* silicon dangling bond backed by two Si and one Ge near the interface of SiO2 on Si0.5Ge0.5(001) biaxially strained to Si, 0.8 Å deep in Si0.5Ge0.5, measured from interface 2: HISS (remark: one site in one model; the same calculation in HSE06 failed its lab check on Si and SiC) Hubbard U of the defect level, U_eff, with q = 0 as the middle charge state 1.14 eV